Calculations on transition state 3 for aqueous-phase rupture of the Si–N bond by HF2⁻ in a Si(OH)3-NHSiH3 cluster representing silicon nitride (no further explicit waters, etchant at 1 mol/L, associative path; at this point: Si-N breaks) with ωB97M-V/SMD//B3LYP-D4 yield a Si-N Wiberg bond order (bond to the leaving group) of 0.10, an intrinsic atomic orbital partial charge on the central silicon atom of 1.96 e and a charge of the departing N atom in the intrinsic atomic orbital basis of -1.02 e. With ωB97M-V/SMD//B3LYP-D4, we obtain for the first saddle point along the path for aqueous-phase Si–N cleavage by H2PO4⁻ in a SiH(OH)2–NHSiH3 cluster representing silicon nitride (3 further explicit waters, etchant at 1 mol/L, associative path; at this point: Si-O forms) a Si-N Wiberg bond order (bond to the leaving group) of 0.55, an intrinsic atomic orbital partial charge on the central silicon atom of 1.61 e, a charge of the departing N atom in the intrinsic atomic orbital basis of -0.97 e and a Wiberg bond index of the forming Si–O bond of 0.18. With ωB97M-V/SMD//B3LYP-D4, we obtain for the first TS of aqueous Si–N bond scission in the silicon nitride cluster model Si(NH2)3–NH2 by the F⁻ anion (6 further explicit waters, etchant at 1 mol/L, associative path; at this point: Si-F forms) a Si-N Wiberg bond order (bond to the leaving group) of 0.70, an intrinsic atomic orbital partial charge on the central silicon atom of 1.73 e, a charge of the departing N atom in the intrinsic atomic orbital basis of -1.01 e and a Wiberg bond index of the forming Si–F bond of 0.18. Calculations on the first intermediate in the aqueous cleavage of the Si-N bond of Si(CH2SiH3)(OH)2-NHSiH3 (a cluster model of SiCN) by HO2⁻ (keeping its O-O bond) (3 further explicit waters, etchant at 1 mol/L, associative path; at this point: adduct) with ωB97M-V/SMD//B3LYP-D4 yield a Si-N Wiberg bond order (bond to the leaving group) of 0.74, an intrinsic atomic orbital partial charge on the central silicon atom of 1.71 e and a charge of the departing N atom in the intrinsic atomic orbital basis of -1.17 e. With ωB97M-V/SMD//B3LYP-D4, we obtain for the third intermediate in breaking the Si-N bond of the silicon nitride model cluster Si(NH2)2(OH)-NHSiH3 with HF in water (2 further explicit waters, etchant at 1 mol/L, associative path; at this point: adduct) a Si-N Wiberg bond order (bond to the leaving group) of 0.79, an intrinsic atomic orbital partial charge on the central silicon atom of 1.80 e and a charge of the departing N atom in the intrinsic atomic orbital basis of -1.18 e. Calculations on the first transition state in the aqueous cleavage of the Si-N bond of Si(OSiH3)(NH2)2-NHSiH3 (a cluster model of silicon oxynitride) by H3PO4 with H3O⁺ (3 further explicit waters, etchant at 1 mol/L, its parts already together, associative path; at this point: Si-O forms) with ωB97M-V/SMD//B3LYP-D4 yield a Si-N Wiberg bond order (bond to the leaving group) of 0.90, an intrinsic atomic orbital partial charge on the central silicon atom of 1.85 e, a charge of the departing N atom in the intrinsic atomic orbital basis of -1.17 e and a Wiberg bond index of the forming Si–O bond of 0.12. Calculations on the second transition state in the aqueous cleavage of the Si-N bond of Si(OH)3-N(CH3)SiH3 (a cluster model of SiCN) by water (3 further explicit waters, in pure water, associative path; at this point: Si-N breaks and 3 H transfers) with ωB97M-V/SMD//B3LYP-D4 yield a Si-N Wiberg bond order (bond to the leaving group) of 0.21, an intrinsic atomic orbital partial charge on the central silicon atom of 1.85 e and a charge of the departing N atom in the intrinsic atomic orbital basis of -0.82 e. Calculations on the second TS of Si-N bond scission by the H2PO4⁻ ion in aqueous solution (Si(NH2)(OH)2-NH2 cluster model of silicon nitride) (3 further explicit waters, etchant at 1 mol/L, associative path; at this point: H transfer) with ωB97M-V/SMD//B3LYP-D4 yield a Si-N Wiberg bond order (bond to the leaving group) of 0.41, an intrinsic atomic orbital partial charge on the central silicon atom of 1.79 e and a charge of the departing N atom in the intrinsic atomic orbital basis of -0.76 e. Calculations on the fourth transition state in the aqueous cleavage of the Si-N bond of SiF3-NHSiH3 (a cluster model of silicon nitride) by water (2 further explicit waters, in pure water, associative path; at this point: H transfer) with ωB97M-V/SMD//B3LYP-D4 yield a Si-N Wiberg bond order (bond to the leaving group) of 0.64, an intrinsic atomic orbital partial charge on the central silicon atom of 1.98 e and a charge of the departing N atom in the intrinsic atomic orbital basis of -1.11 e. With ωB97M-V/SMD//B3LYP-D4, we obtain for the first saddle point along the path for aqueous-phase Si–N cleavage by NH2O⁻ in a Si(NHSiH3)3–NH2 cluster representing silicon nitride (3 further explicit waters, etchant at 1 mol/L, associative path; at this point: Si-O forms and H transfer) a Si-N Wiberg bond order (bond to the leaving group) of 0.79, an intrinsic atomic orbital partial charge on the central silicon atom of 1.70 e, a charge of the departing N atom in the intrinsic atomic orbital basis of -0.99 e and a Wiberg bond index of the forming Si–O bond of 0.21. Calculations on the second intermediate in the aqueous cleavage of the Si-N bond of Si(NH2)2(OH)-N(SiH3)2 (a cluster model of silicon nitride) by H3PO4 with H3O⁺ (3 further explicit waters, etchant at 1 mol/L, its parts already together, associative path; at this point: adduct) with ωB97M-V/SMD//B3LYP-D4 yield a Si-N Wiberg bond order (bond to the leaving group) of 0.71, an intrinsic atomic orbital partial charge on the central silicon atom of 1.79 e and a charge of the departing N atom in the intrinsic atomic orbital basis of -1.34 e. Calculations on TS4 of Si-N bond breaking in SiF3-NHSiH3 (SiN_x cluster model) by HF in water (4 further explicit waters, etchant at 1 mol/L, associative path; at this point: Si-N breaks and H transfer) with ωB97M-V/SMD//B3LYP-D4 yield a Si-N Wiberg bond order (bond to the leaving group) of 0.04, an intrinsic atomic orbital partial charge on the central silicon atom of 2.04 e and a charge of the departing N atom in the intrinsic atomic orbital basis of -1.02 e. With ωB97M-V/SMD//B3LYP-D4, we obtain for the second transition state in the aqueous cleavage of the Si-N bond of Si(OH)3-NHSiH3 (a cluster model of silicon nitride) by acid hydrolysis with H3O⁺ (2 further explicit waters, etchant at 1 mol/L, associative path; at this point: Si-N breaks and H transfer) a Si-N Wiberg bond order (bond to the leaving group) of 0.23, an intrinsic atomic orbital partial charge on the central silicon atom of 1.90 e and a charge of the departing N atom in the intrinsic atomic orbital basis of -0.97 e. With ωB97M-V/SMD//B3LYP-D4, we obtain for the second intermediate in the aqueous cleavage of the Si-N bond of Si(NH2)2F-N(SiH3)2 (a cluster model of silicon nitride) by H2PO4⁻ (3 further explicit waters, etchant at 1 mol/L, associative path; at this point: adduct) a Si-N Wiberg bond order (bond to the leaving group) of 0.72, an intrinsic atomic orbital partial charge on the central silicon atom of 1.85 e, a charge of the departing N atom in the intrinsic atomic orbital basis of -1.34 e and a Wiberg bond order of the new Si–O bond of 0.72. Calculations on the first intermediate in the aqueous cleavage of the Si-N bond of SiH(OH)2-NHSiH3 (a cluster model of silicon nitride) by HF2⁻ with NH4⁺ (3 further explicit waters, etchant at 1 mol/L, its parts already together, associative path; at this point: adduct) with ωB97M-V/SMD//B3LYP-D4 yield a Si-N Wiberg bond order (bond to the leaving group) of 0.76, an intrinsic atomic orbital partial charge on the central silicon atom of 1.62 e, a charge of the departing N atom in the intrinsic atomic orbital basis of -1.18 e and a Wiberg bond order of the new Si–F bond of 0.44. Calculations on the second Si–N cleavage intermediate of Si(NHSiH3)2(NH2)-NHSiH3 (SiN_x cluster model) in aqueous medium with HF as the attacking reagent (3 further explicit waters, etchant at 1 mol/L, associative path; at this point: adduct) with ωB97M-V/SMD//B3LYP-D4 yield a Si-N Wiberg bond order (bond to the leaving group) of 0.80 and a charge of the departing N atom in the intrinsic atomic orbital basis of -1.17 e. Calculations on the fourth transition state in the aqueous cleavage of the Si-N bond of Si(OSiH3)2(NH2)-NHSiH3 (a cluster model of silicon oxynitride) by F⁻ with NH4⁺ (3 further explicit waters, etchant at 1 mol/L, its parts already together, associative path; at this point: H transfer) with ωB97M-V/SMD//B3LYP-D4 yield a Si-N Wiberg bond order (bond to the leaving group) of 0.65, an intrinsic atomic orbital partial charge on the central silicon atom of 1.79 e and a charge of the departing N atom in the intrinsic atomic orbital basis of -1.19 e. Calculations on the third intermediate in the aqueous cleavage of the Si-N bond of Si(NH2)2(OH)-NHSiH3 (a cluster model of silicon nitride) by acid hydrolysis with H3O⁺ (4 further explicit waters, etchant at 1 mol/L, associative path; at this point: adduct) with ωB97M-V/SMD//B3LYP-D4 yield a Si-N Wiberg bond order (bond to the leaving group) of 0.74, an intrinsic atomic orbital partial charge on the central silicon atom of 1.79 e and a charge of the departing N atom in the intrinsic atomic orbital basis of -1.18 e. Calculations on TS4 of Si-N bond breaking in SiF3-NHSiH3 (SiN_x cluster model) by H3PO4 in water (1 further explicit water, etchant at 1 mol/L, associative path; at this point: Si-N breaks and 2 H transfers) with ωB97M-V/SMD//B3LYP-D4 yield a Si-N Wiberg bond order (bond to the leaving group) of 0.04, an intrinsic atomic orbital partial charge on the central silicon atom of 2.03 e and a charge of the departing N atom in the intrinsic atomic orbital basis of -1.02 e. Calculations on the third intermediate in the aqueous cleavage of the Si-N bond of SiF3-NHSi(OH)3 (a cluster model of silicon nitride) by water (helped by H3PO4) (3 further explicit waters, etchant at 1 mol/L, associative path; at this point: adduct) with ωB97M-V/SMD//B3LYP-D4 yield a Si-N Wiberg bond order (bond to the leaving group) of 0.46, an intrinsic atomic orbital partial charge on the central silicon atom of 1.94 e and a charge of the departing N atom in the intrinsic atomic orbital basis of -0.96 e. Calculations on the second transition state in the aqueous cleavage of the Si-N bond of Si(NH2)(OH)2-N(SiH3)2 (a cluster model of silicon nitride) by F⁻ with NH4⁺ (3 further explicit waters, etchant at 1 mol/L, its parts already together, associative path; at this point: Si-O forms and H transfer) with ωB97M-V/SMD//B3LYP-D4 yield a Si-N Wiberg bond order (bond to the leaving group) of 0.66, an intrinsic atomic orbital partial charge on the central silicon atom of 1.84 e, a charge of the departing N atom in the intrinsic atomic orbital basis of -1.31 e and a Wiberg bond index of the forming Si–O bond of 0.09. Calculations on the first intermediate in the aqueous cleavage of the Si-N bond of Si(NH2)2-NH in the ring Si(NH2)2NH(SiH2NH)3 (a cluster model of silicon nitride) by F⁻ (3 further explicit waters, etchant at 1 mol/L, associative path; at this point: adduct) with ωB97M-V/SMD//B3LYP-D4 yield a Si-N Wiberg bond order (bond to the leaving group) of 0.74, an intrinsic atomic orbital partial charge on the central silicon atom of 1.72 e, a charge of the departing N atom in the intrinsic atomic orbital basis of -1.18 e and a Wiberg bond order of the new Si–F bond of 0.26. With ωB97M-V/SMD//B3LYP-D4, we obtain for the second intermediate in the aqueous cleavage of the Si-N bond of SiF3-N(CH3)SiH3 (a cluster model of SiCN) by H3PO4 (3 further explicit waters, etchant at 1 mol/L, associative path; at this point: adduct) a Si-N Wiberg bond order (bond to the leaving group) of 0.46, an intrinsic atomic orbital partial charge on the central silicon atom of 2.01 e, a charge of the departing N atom in the intrinsic atomic orbital basis of -0.80 e and a Wiberg bond order of the new Si–O bond of 0.66. With ωB97M-V/SMD//B3LYP-D4, we obtain for the second Si–N cleavage intermediate of Si(NH2)2(OH)-NHSiH3 (SiN_x cluster model) in aqueous medium with H3PO4 as the attacking reagent (4 further explicit waters, etchant at 1 mol/L, associative path; at this point: adduct) a Si-N Wiberg bond order (bond to the leaving group) of 0.79, an intrinsic atomic orbital partial charge on the central silicon atom of 1.80 e and a charge of the departing N atom in the intrinsic atomic orbital basis of -1.19 e. With ωB97M-V/SMD//B3LYP-D4, we obtain for the first intermediate formed when aqueous H3PO4 cleaves the Si-N bond of the silicon nitride model cluster SiF3-N(SiH3)2 (no further explicit waters, etchant at 1 mol/L, associative path; at this point: adduct) a Si-N Wiberg bond order (bond to the leaving group) of 0.77, an intrinsic atomic orbital partial charge on the central silicon atom of 1.98 e, a charge of the departing N atom in the intrinsic atomic orbital basis of -1.34 e and a Wiberg bond order of the new Si–O bond of 0.41. Calculations on the third intermediate in the aqueous cleavage of the Si-N bond of Si(NH2)F2-N(SiH3)2 (a cluster model of silicon nitride) by HF2⁻ with NH4⁺ (3 further explicit waters, etchant at 1 mol/L, its parts already together, associative path; at this point: adduct) with ωB97M-V/SMD//B3LYP-D4 yield a Si-N Wiberg bond order (bond to the leaving group) of 0.60, an intrinsic atomic orbital partial charge on the central silicon atom of 1.91 e and a charge of the departing N atom in the intrinsic atomic orbital basis of -1.33 e. Calculations on the fourth intermediate in the aqueous cleavage of the Si-N bond of Si(OH)2-NH in the ring Si(OH)2NH(SiH2NH) (a cluster model of silicon nitride) by water (helped by H3PO4) (3 further explicit waters, etchant at 1 mol/L, associative path; at this point: adduct) with ωB97M-V/SMD//B3LYP-D4 yield a Si-N Wiberg bond order (bond to the leaving group) of 0.40, an intrinsic atomic orbital partial charge on the central silicon atom of 1.80 e and a charge of the departing N atom in the intrinsic atomic orbital basis of -0.95 e. Calculations on the first transition state in the aqueous cleavage of the Si-N bond of SiF2-NH in the ring SiF2NH(SiH2NH) (a cluster model of silicon nitride) by F⁻ (3 further explicit waters, etchant at 1 mol/L, associative path; at this point: Si-F forms) with ωB97M-V/SMD//B3LYP-D4 yield a Si-N Wiberg bond order (bond to the leaving group) of 0.79, an intrinsic atomic orbital partial charge on the central silicon atom of 1.93 e, a charge of the departing N atom in the intrinsic atomic orbital basis of -1.22 e and a Wiberg bond index of the forming Si–F bond of 0.05. With ωB97M-V/SMD//B3LYP-D4, we obtain for the first transition state in the aqueous cleavage of the Si-N bond of Si(OSiH3)(NH2)2-NHSiH3 (a cluster model of silicon oxynitride) by H2PO4⁻ (3 further explicit waters, etchant at 1 mol/L, associative path; at this point: Si-O forms) a Si-N Wiberg bond order (bond to the leaving group) of 0.81, an intrinsic atomic orbital partial charge on the central silicon atom of 1.81 e, a charge of the departing N atom in the intrinsic atomic orbital basis of -1.19 e and a Wiberg bond index of the forming Si–O bond of 0.10. With ωB97M-V/SMD//B3LYP-D4, we obtain for the second intermediate in the aqueous cleavage of the Si-N bond of SiF3-NHSi(OH)3 (a cluster model of silicon nitride) by F⁻ (3 further explicit waters, etchant at 1 mol/L, associative path; at this point: adduct) a Si-N Wiberg bond order (bond to the leaving group) of 0.64, an intrinsic atomic orbital partial charge on the central silicon atom of 1.95 e, a charge of the departing N atom in the intrinsic atomic orbital basis of -1.23 e and a Wiberg bond order of the new Si–O bond of 0.34. Calculations on the second reaction intermediate for cleaving the Si–N bond of Si(NH2)3–NH2 (a cluster representing silicon nitride) with F⁻ in water (2 further explicit waters, etchant at 1 mol/L, associative path; at this point: adduct) with ωB97M-V/SMD//B3LYP-D4 yield a Si-N Wiberg bond order (bond to the leaving group) of 0.42, an intrinsic atomic orbital partial charge on the central silicon atom of 1.76 e, a charge of the departing N atom in the intrinsic atomic orbital basis of -0.79 e and a Wiberg bond order of the new Si–F bond of 0.47. With ωB97M-V/SMD//B3LYP-D4, we obtain for the fourth transition state in the aqueous cleavage of the Si-N bond of Si(NH2)2(OH)-NH2 (a cluster model of silicon nitride) by HF with HCl (3 further explicit waters, etchant at 1 mol/L, its parts already together, associative path; at this point: Si-F forms) a Si-N Wiberg bond order (bond to the leaving group) of 0.52, an intrinsic atomic orbital partial charge on the central silicon atom of 1.82 e, a charge of the departing N atom in the intrinsic atomic orbital basis of -0.78 e and a Wiberg bond index of the forming Si–F bond of 0.10.